Computed values

Calculations on TaGaO4 (Pbcn) with r²SCAN yield a mean atomic volume of 10.6 Å^3/atom.
Measurements on YScO3 (amorphous) find a band gap of 6.0 eV (film). With HSE, we obtain for YScO3 (Pnma) a theoretical band gap of 6.33 eV.
With HSE06+D3, we obtain for Ge2As2S6ClF (P-1) a mean atomic volume of 24.0 Å^3/atom.
Calculations on a Rh2LiO4(011) slab (Pmn21) with r²SCAN yield a surface energy of 1.19 J/m2.
Calculations on Sr7H12F2 (P-6) with r²SCAN yield a theoretical band gap of 4.02 eV.
With HSE, we obtain for Si3O11P2 (P-3c1) a theoretical band gap of 7.44 eV.
With r²SCAN, we obtain for Co2SrGeN (Cmcm) a total magnetic moment per atom of 0.00 μB/atom.
Calculations on Sr8O7 (P4/mmm) with r2SCAN+rVV10 yield a K0 of 78 GPa.
With r2SCAN+rVV10, we obtain for Hg2AgBa2RbSe2S2F2 (Cm) a mean atomic volume of 25.0 Å^3/atom.
Calculations on HfCl2 (P63/mmc) with r2SCAN with spin-orbit coupling yield a relative weight of the Rashba component in the r2SCAN conduction-band-edge spin texture of 0.00 % and a valley splitting at the valence band maximum (r2SCAN) of 0.000 meV.
Calculations on ReTiB3 (Cmcm) with GGA-PBEsol yield a theoretical density of 9.90 g/cc, a decomposition energy ΔEd (compound minus competing phases) of 80 meV per atom and a density of states at the Fermi level of 0.22 per eV per atom.
With r²SCAN, we obtain for ZnWN2 (P63/mmc) a theoretical density of 11.59 g/cc and an energy of cohesion of 5.16 eV per atom.
With r2SCAN+rVV10, we obtain for an Y2I2Cl(40-1) slab (C2/m) (remark: perhaps lowered by a distortion) a surface energy of 0.20 J/m2.
Calculations on a Ca2LiGe3(111) slab (Fmmm) with r²SCAN (remark: on (111), N next to Ca and Li, H to Ca and Ge) yield a ΔE‡_diss(NH3*, r²SCAN) of 0.67 eV and a r2SCAN transition-state energy for NH3 dissociation of -0.23 eV.
Calculations on RbKAgSeCl (P4/nmm) with r2SCAN+rVV10 yield a theoretical density of 3.89 g/cc, a decomposition energy ΔEd (compound minus competing phases) of 44 meV per atom and an energy of cohesion of 3.13 eV per atom.
Calculations on Nb3K2S6 (P63/mcm) with r²SCAN yield a total magnetic moment per atom of 0.00 μB/atom.
With r2SCAN+rVV10, we obtain for Ba2MgIn2Se6 (C2/m) a theoretical density of 5.30 g/cc and an energy of cohesion of 3.95 eV per atom.
Calculations on the (111) surface of Ni2Cu2Zn3Ge (Pn-3m) (no spin) with r²SCAN yield a surface energy of 1.40 J/m2.
Calculations on MnIn18Ga17As35Se (Pm) with r2SCAN+rVV10 yield a mean atomic volume of 25.3 Å^3/atom.
With r2SCAN+rVV10, we obtain for In5CuS8 (F-43m) a shear modulus μ of 29 GPa and an elastic modulus of 77 GPa.
Calculations on Nb2HfC2 (R-3m) with r²SCAN yield a K0 of 236 GPa.
Calculations on ReAl15Cu8Ag8S32 (P-4) with r2SCANh yield a theoretical Eg (with SOC) of 1.30 eV and a decomposition energy ΔEd (compound minus competing phases) of 85 meV per atom.
Calculations on Mg5Mn2Fe3H20 (R3) with r²SCAN yield a ΔEf of -0.21 eV per atom.
With r2SCAN+rVV10, we obtain for ScYLaSrO5Cl (Pcca) a Wulff-averaged surface energy of 0.62 J/m2, a percentage area of the main crystallographic form in the equilibrium habit of 60 %, a flatness of the equilibrium crystal shape of 3.06, an elongation of the equilibrium crystal shape of 1, a particle sphericity from the Wulff construction of 0.74 and a nanoparticle formation energy (size 5 nm) of -3.520 eV per atom.
With r2SCAN+rVV10, we obtain for Ti9S10 (P63/mmc) a mean atomic volume of 15.4 Å^3/atom.
Calculations on ScY2N3 (P-3m1) with r²SCAN yield a mean atomic volume of 13.6 Å^3/atom.
With r²SCAN, we obtain for a ZrTmGe4(013) slab (Amm2) a surface energy of 1.20 J/m2.
Calculations on FeCo3Ga4 (Im-3m) with r²SCAN yield a K0 of 144 GPa.
With OFR2, we obtain for Zr7C3Te6 (P-31m) a theoretical density of 6.98 g/cc and a density of states at the Fermi level of 0.32 per eV per atom.
Calculations on a Pt3Co4Mn(0001) slab (R-3m) with r²SCAN yield a work function of 4.94 eV.
With r2SCAN+rVV10, we obtain for NaSnP (Pnma) a theoretical density of 3.86 g/cc, a decomposition energy ΔEd (compound minus competing phases) of 114 meV per atom and an energy of cohesion of 3.00 eV per atom.
Calculations on RhMnSm2O6 (P21/c) with r²SCAN yield a mean atomic volume of 11.8 Å^3/atom.